First-principles data

rhombohedral Ga2AlBP4 (R3m, no. 160), at the lattice parameters of Ga2AlBAs4
functional: HSE06
computed smallest direct gap: 1.335 eV

hexagonal Y2TeSeH2 (P-6m2, no. 187)
functional: TASK
computed smallest direct gap: 2.690 eV